First-principles data

formula  symmetry  method  remark  result
Al2SeS  R3m  rev-vdW-DF2  -  elastic constant C13 9.84 GPa; elastic constant C33 36.04 GPa; elastic constant C44 9.16 GPa; Poisson's ratio (Hill average) 0.247
HgMg2Te5Zn2  R3m  DFT-PBEsol  -  elastic constant C13 27.74 GPa; elastic constant C33 74.68 GPa; elastic constant C44 12.26 GPa; Poisson's ratio (Hill average) 0.337; longitudinal speed of sound in a polycrystal 3.391 km/s; transverse speed of sound in a polycrystal 1.680 km/s
Sc5FeSe6  P-31m  DFT-r2SCAN  not the ground state  elastic constant C13 77.11 GPa; elastic constant C33 148.6 GPa; elastic constant C44 65.97 GPa; largest spin moment on one atom 2.899 μB; Poisson's ratio (Hill average) 0.260; longitudinal speed of sound in a polycrystal 4.928 km/s
MgZn2SSe2  I-4m2  BEEF-vdW  -  elastic constant C13 44.00 GPa; elastic constant C33 76.48 GPa; elastic constant C44 29.60 GPa; Poisson's ratio (Hill average) 0.313; longitudinal speed of sound in a polycrystal 4.598 km/s; transverse speed of sound in a polycrystal 2.398 km/s
cesium orthoborate (Cs3BO3)  P63/m  DFT-PBEsol  -  elastic constant C13 5.25 GPa; elastic constant C33 20.10 GPa; elastic constant C44 3.99 GPa; Poisson's ratio (Hill average) 0.310; longitudinal speed of sound in a polycrystal 2.077 km/s; transverse speed of sound in a polycrystal 1.089 km/s
FePd5V2  I4/mmm  DFT-PBEsol  -  elastic constant C13 159.3 GPa; elastic constant C33 301.6 GPa; elastic constant C44 112.4 GPa; largest spin moment on one atom 3.250 μB; Poisson's ratio (Hill average) 0.320; longitudinal speed of sound in a polycrystal 5.545 km/s
CoNbPdSi2  I-4m2  DFT-PBEsol  -  elastic constant C13 153.1 GPa; elastic constant C33 353.1 GPa; elastic constant C44 65.64 GPa; largest spin moment on one atom 0.202 μB; Poisson's ratio (Hill average) 0.330; longitudinal speed of sound in a polycrystal 6.375 km/s
KRb2TeF  P4/mmm  DFT-PBEsol  -  elastic constant C13 11.44 GPa; elastic constant C33 39.23 GPa; elastic constant C44 13.51 GPa; Poisson's ratio (Hill average) 0.238; longitudinal speed of sound in a polycrystal 3.207 km/s; transverse speed of sound in a polycrystal 1.879 km/s
Ga2In3N6Sc  P3m1  DFT-PBEsol  -  elastic constant C13 97.78 GPa; elastic constant C33 265.7 GPa; elastic constant C44 48.25 GPa; Poisson's ratio (Hill average) 0.324; longitudinal speed of sound in a polycrystal 6.124 km/s; transverse speed of sound in a polycrystal 3.126 km/s
InMgSc2  P4/mmm  SG4  -  elastic constant C13 55.79 GPa; elastic constant C33 83.28 GPa; elastic constant C44 63.27 GPa; Drude plasma energy (mean over directions) 3.317 eV; Drude plasma energy (in the basal plane) 3.562 eV; Drude plasma energy (along c) 2.764 eV
potassium azide (KN3)  R-3m  DFT-PBEsol  -  elastic constant C13 16.76 GPa; elastic constant C33 52.13 GPa; elastic constant C44 2.35 GPa; Poisson's ratio (Hill average) 0.390; longitudinal speed of sound in a polycrystal 3.805 km/s; transverse speed of sound in a polycrystal 1.615 km/s
Cd3Mg2SeTe4  R3m  DFT-PBEsol  -  elastic constant C13 28.14 GPa; elastic constant C33 64.93 GPa; elastic constant C44 11.00 GPa; Poisson's ratio (Hill average) 0.355; longitudinal speed of sound in a polycrystal 3.414 km/s; transverse speed of sound in a polycrystal 1.620 km/s
LiBa2AgP2  P-6m2  DFT-PBEsol  -  elastic constant C13 29.40 GPa; elastic constant C33 74.48 GPa; elastic constant C44 32.82 GPa; Poisson's ratio (Hill average) 0.227; longitudinal speed of sound in a polycrystal 4.378 km/s; transverse speed of sound in a polycrystal 2.603 km/s
CaHfN2  P4/nmm  optB88-vdW  -  elastic constant C13 88.24 GPa; elastic constant C33 195.0 GPa; elastic constant C44 47.78 GPa; Poisson's ratio (Hill average) 0.336
C2LiLuO6  R-3  DFT-PBEsol  -  elastic constant C13 28.17 GPa; elastic constant C33 87.54 GPa; elastic constant C44 24.74 GPa; Poisson's ratio (Hill average) 0.270; longitudinal speed of sound in a polycrystal 4.650 km/s; transverse speed of sound in a polycrystal 2.609 km/s
Al4AsP2Sb  I-4  DFT-r2SCAN  -  elastic constant C13 56.61 GPa; elastic constant C33 116.6 GPa; elastic constant C44 57.62 GPa; Poisson's ratio (Hill average) 0.257; Vickers hardness (empirical estimate) 6.735 GPa; longitudinal speed of sound in a polycrystal 6.427 km/s
AlBiO2S  P4mm  DFT-PBEsol  -  elastic constant C13 71.03 GPa; elastic constant C33 135.7 GPa; elastic constant C44 38.43 GPa; Poisson's ratio (Hill average) 0.297; longitudinal speed of sound in a polycrystal 5.367 km/s; transverse speed of sound in a polycrystal 2.884 km/s
RbSeTl  R3m  DFT-PBEsol  -  elastic constant C13 14.10 GPa; elastic constant C33 24.02 GPa; elastic constant C44 10.74 GPa; Poisson's ratio (Hill average) 0.309; longitudinal speed of sound in a polycrystal 2.128 km/s; transverse speed of sound in a polycrystal 1.119 km/s
AlSiTi2  P4/mmm  N12  -  elastic constant C13 91.81 GPa; elastic constant C33 215.7 GPa; elastic constant C44 142.9 GPa; Poisson's ratio (Hill average) 0.219; longitudinal speed of sound in a polycrystal 7.712 km/s; transverse speed of sound in a polycrystal 4.625 km/s
Ir2NiPt2  R-3m  DFT-PBEsol  -  elastic constant C13 189.3 GPa; elastic constant C33 489.7 GPa; elastic constant C44 127.3 GPa; largest spin moment on one atom 0.424 μB; Poisson's ratio (Hill average) 0.299; longitudinal speed of sound in a polycrystal 4.965 km/s
VPd2Cu  P4/mmm  DFT-r2SCAN  -  elastic constant C13 154.6 GPa; elastic constant C33 250.7 GPa; elastic constant C44 102.9 GPa; Poisson's ratio (Hill average) 0.329; longitudinal speed of sound in a polycrystal 5.381 km/s; transverse speed of sound in a polycrystal 2.715 km/s
FrLuTe2  P63/mmc  DFT-PBEsol  -  elastic constant C13 19.82 GPa; elastic constant C33 61.85 GPa; elastic constant C44 20.30 GPa; Poisson's ratio (Hill average) 0.256; longitudinal speed of sound in a polycrystal 2.731 km/s; transverse speed of sound in a polycrystal 1.564 km/s
zinc titanium nitride (ZnTiN2)  I-42d  DFT-PBEsol  -  elastic constant C13 149.2 GPa; elastic constant C33 228.4 GPa; elastic constant C44 80.41 GPa; Poisson's ratio (Hill average) 0.347; longitudinal speed of sound in a polycrystal 7.070 km/s; transverse speed of sound in a polycrystal 3.419 km/s
MgAuZn2  I4/mmm  DFT-PBEsol  -  elastic constant C13 79.52 GPa; elastic constant C33 118.7 GPa; elastic constant C44 49.81 GPa; Drude plasma energy (mean over directions) 6.795 eV; Drude plasma energy (in the basal plane) 7.315 eV; Drude plasma energy (along c) 5.614 eV